Computed values

Q: What does PBEsol ΔSCF on r2SCAN+rVV10 geometries give for a Cl atom (bonded to Zr; one of 4 alike) of intact adsorbed ZrCl4 on Si(100)-(2×1), with one OH and one H on each dimer, and every OH on the same side of the row (coverage 0.85 per nm²) (remark: not checked against measurements)?
A: The Cl 2p3/2 core-level shift with respect to Zr-bound Cl in gaseous ZrCl4 is -3.27 eV.

Task: estimate the RPBE//rev-vdW-DF2 result for the dissociation step *Zn(C2H5)F → *ZnF + *C2H5 on the (111) facet of Ir.
Answer: intrinsic activation energy of the surface step, from the adsorbed reactant 0.55 eV and apparent activation barrier, referenced to the gas-phase reactant 0.15 eV

Task: estimate the HSE06 result for the vacancy-Al pair (V_Ga–Al_Ga) in monoclinic InGaZnO4 in P2/m, No. 10 (Ga and Zn ordered in rows, charge -2, spin 1/2, about Cs symmetry, nucleus: Al with 5 O at 1.81 to 1.91 Å, part of the defect, 1.83 Å from the atom with the most spin) (remark: the isotropic part lacks core polarization).
Answer: ²⁷Al principal hyperfine constant Aii (smallest in magnitude) -26.3 MHz, intermediate-magnitude principal component of A(²⁷Al) -29.0 MHz and largest-magnitude principal value of the ²⁷Al hyperfine tensor -29.0 MHz

Task: estimate the r2SCAN on r2SCAN+rVV10 geometries result for a slab model of the orthorhombic Pca21 Hf0.5Zr0.5O2 (001) surface (free-standing, 6 cation layers) (polar axis c, Hf and Zr in alternate planes, with 2 × (O added as a peroxide) on each face per 26 Å² cell, faces named by its polarization as cut) (remark: not checked against measurements; the film left that phase as it relaxed, and what it became depends on the search; rough, as the bare film leaves this phase).
Answer: E_ads per O bound as peroxide (vs. bare film + O2, negative if favorable) 0.348 eV

Q: What does PBE0-D3(BJ) on r2SCAN+rVV10 geometries give for the reaction Si-CH3 + HCl → Si-Cl + CH4 of one molecule with one Si-CH3 bond in organosilicate glass (SiCOH) with two methyl groups to three Si (modelled as Si27C18O45H54) (at the bond with the lowest transition state found) (remark: barely checked against measurements; the glass is a bond-switching model; probably about 0.2 eV too low, to judge by coupled cluster on molecules)?
A: The Ea (from the molecule's lowest state next to the bond) is 1.70 eV.

Task: estimate the RPBE-D3//r2SCAN+rVV10 result for SiCl4 on the fluorinated (0001) surface of wurtzite ZnO, bridging F density 5.6 nm⁻² (coverage 0.92 × 10¹⁴ cm⁻², molecular state) (remark: not checked against measurements; the slab has an unscreened polarization field; at best metastable, as a reacted form is lower in r2SCAN+rVV10; a bond of the surface opens).
Answer: adsorption energy, defined as E(adsorbate/surface) − E(surface) − E(free adsorbate) -0.98 eV

Task: estimate the rev-vdW-DF2 result for a single N_Si defect 0.6 Å beneath the Si-terminated (111) surface of C54-TiSi2 (lattice constants ordered a < b < c, nitrogen displaced from the site upon relaxation) (remark: this method missed its lab check on pure metals; the clean surface is partly reconstructed; metastable, as a structure with a displaced host atom lies lower).
Answer: energy change on replacing one silicon atom with nitrogen drawn from gaseous NH3 less 3/2 H2, the removed atom going to solid silicon 0.67 eV

Q: What does r2SCAN+rVV10 in VASP give for adsorption structure of OH on bare, non-hydroxylated m-HfO2(-111) (coverage 0.76 × 10¹⁴ cm⁻², molecular state) (remark: not checked against measurements)?
A: The adsorption energy, defined as E(adsorbate/surface) − E(surface) − E(free adsorbate) is -2.06 eV.